With r2SCAN meta-GGA, we obtain for Pd₉Mn₂Sb(112) [P4/mmm] a γ_surf of 1.46 J/m².
With r2SCAN meta-GGA, we obtain for Ag₅Mg(101̄0) [P6̄2m] a γ_surf of 1.08 J/m².
Calculations on Sr3Fe2O5 [Immm] with r²SCAN+U yield a MFP above which phonons contribute half of κ_L at 300 K from the Boltzmann transport equation with r²SCAN+U of 21.5 nm and a four-phonon scattering fraction for heat-carrying modes at 300 K from the Boltzmann transport equation with r2SCAN+U of 6.9 %.
Calculations on RbGeB3O7 [Pna21] with HSE06 hybrid DFT yield a calculated minimum direct band gap of 6.70 eV and a calculated E_g (with SOC) of 6.70 eV.